[transition-state theory with Eckart tunneling on r2SCAN-D4//ωB97X-D3(BJ)] gas-phase silylation Cu(acac)2 + SiH2Cl2 → Cu(SiHCl2)(acac) + Hacac, Hacac: acetylacetone (enol), acac: acetylacetonate (remark: not checked against measurements): log10 of the high-pressure-limit rate constant (cm³ molecule⁻¹ s⁻¹) at 100 °C = -29.9, log10 of the high-pressure-limit rate constant (cm³ molecule⁻¹ s⁻¹) at 200 °C = -26.7, log10 of the high-pressure-limit rate constant (cm³ molecule⁻¹ s⁻¹) at 300 °C = -24.6, log10 of the high-pressure-limit rate constant (cm³ molecule⁻¹ s⁻¹) at 400 °C = -23.1
[transition-state theory with Eckart tunneling on ωB97M-V//ωB97X-D3(BJ)] the gas-phase ligand exchange MoO2(acac)2 + SiH2Cl2 → MoO2(acac)Cl + SiH2ClOC(CH3)(CHC(CH3)(O)), acac: acetylacetonate (remark: not checked against measurements; part of the path wasn't followed, so the barrier may be higher): log10 of the high-pressure-limit rate constant (cm³ molecule⁻¹ s⁻¹) at 100 °C = -28.0, log10 of the high-pressure-limit rate constant (cm³ molecule⁻¹ s⁻¹) at 200 °C = -25.5, log10 of the high-pressure-limit rate constant (cm³ molecule⁻¹ s⁻¹) at 300 °C = -23.8, log10 of the high-pressure-limit rate constant (cm³ molecule⁻¹ s⁻¹) at 400 °C = -22.6
[transition-state theory with Eckart tunneling on r2SCAN-D4//ωB97X-D3(BJ)] the gas-phase protolysis Ta(CH3)3Cl2 + CH3C(O)OH → Ta(CH3C(O)O)(CH3)2Cl2 + CH4 (remark: the same calculation in ωB97M-V missed its lab check on rates): log10 of the high-pressure-limit rate constant (cm³ molecule⁻¹ s⁻¹) at 100 °C = -15.2, log10 of the high-pressure-limit rate constant (cm³ molecule⁻¹ s⁻¹) at 200 °C = -15.3, log10 of the high-pressure-limit rate constant (cm³ molecule⁻¹ s⁻¹) at 300 °C = -15.3, log10 of the high-pressure-limit rate constant (cm³ molecule⁻¹ s⁻¹) at 400 °C = -15.3
[transition-state theory with Eckart tunneling on CCSD(T)//ωB97X-D3(BJ)] the gas-phase insertion SiHCl3 + GeH2 → GeH3SiCl3 (remark: the same calculation in ωB97M-V missed its lab check on rates; a lower saddle may exist; overstated, as the saddle lies below the reactants; may be far slower at low pressure; its basis overbinds saddles with such heavy atoms, so the barrier is probably too low): log10 of the high-pressure-limit rate constant (cm³ molecule⁻¹ s⁻¹) at 100 °C = -12.7, log10 of the high-pressure-limit rate constant (cm³ molecule⁻¹ s⁻¹) at 200 °C = -12.9, log10 of the high-pressure-limit rate constant (cm³ molecule⁻¹ s⁻¹) at 300 °C = -13.0, log10 of the high-pressure-limit rate constant (cm³ molecule⁻¹ s⁻¹) at 400 °C = -13.1